compound & space group & functional & computed direct band gap [eV] & expt. \\
\hline
MgTe & P-3m1, no. 164 & r2SCAN+D3(BJ) & 2.533 & MgTe (zincblende, F-43m): band gap = 3.4 eV (direct, low temperature) \\